First-principles data

| crystal | symmetry | functional | remark | energy of mixing ΔE_mix (reference states: SbSe2 and SbS2, both in space group C2/m) [meV/atom] |
|---|---|---|---|---|
| Sb2SeS3 | Cm | MS1 | doubtful: it includes the strain energy of another functional's geometry | -1.249 |